{"compound": "AlBAs2", "space_group": "P-6m2, no. 187", "method": "PBE+D3(BJ)", "formation energy [eV per atom]": 0.26}
{"compound": "Zn2Hg2SeTe3", "space_group": "Cm, no. 8", "method": "DFT-PBE", "formation energy [eV per atom]": -0.30}
{"compound": "ordered RuGe0.75Sn0.25", "space_group": "R3, no. 146", "method": "PET-OMat-S (machine-learned potential)", "formation energy [eV per atom]": -0.16}
{"compound": "TaVWC3", "space_group": "Imm2, no. 44", "method": "MACE-MPA-0 (machine-learned potential)", "formation energy [eV per atom]": -0.33}
{"compound": "TiMoN2", "space_group": "P4/mmm, no. 123", "method": "revTPSS", "remark": "doubtful: it includes the strain energy of another functional's geometry", "formation energy [eV per atom]": -0.94}
{"compound": "CoPdGeSi", "space_group": "Pm, no. 6", "method": "DFT-r2SCAN", "formation energy [eV per atom]": -0.36}
{"compound": "Ti2Pt2SiGe", "space_group": "P-4m2, no. 115", "method": "DFT-PBE", "formation energy [eV per atom]": -0.92}
{"compound": "ZnCdRh4O8", "space_group": "F-43m", "method": "DFT-PBEsol", "formation energy [eV per atom]": -0.95}
{"compound": "Ta3SbO10", "space_group": "P4mm, no. 99", "method": "DFT-PBEsol", "formation energy [eV per atom]": -2.30}
{"compound": "HfNbN2", "space_group": "P-6m2, no. 187", "method": "DFT-PBEsol", "formation energy [eV per atom]": -1.61}
{"compound": "TiSiC2", "space_group": "P3m1, no. 156", "method": "MACE-MPA-0 (machine-learned potential)", "formation energy [eV per atom]": -0.17}
{"compound": "Hf3ZrO8", "space_group": "P-4m2", "method": "DFT-PBEsol", "formation energy [eV per atom]": -3.58}
{"compound": "alpha-Ti3C2Si", "method": "PET-OMat-S (machine-learned potential)", "formation energy [eV per atom]": -0.87}
{"compound": "Cu2ZnSnSe4", "space_group": "I-42m", "method": "DFT-r2SCAN", "formation energy [eV per atom]": -0.47, "observed": "Cu2ZnSnSe4 (I-4): formation enthalpy = -391.91 kJ/mol (298 K, calorimetry from elements)"}
{"compound": "Ga2InBAs4", "space_group": "Pm, no. 6", "method": "optB88-vdW", "remark": "doubtful: it includes the strain energy of another functional's geometry", "formation energy [eV per atom]": -0.03}
{"compound": "Zr2TaCo2Si3", "space_group": "Cmc21, no. 36", "method": "DFT-PBE", "remark": "doubtful: it includes the strain energy of another functional's geometry", "formation energy [eV per atom]": -0.79}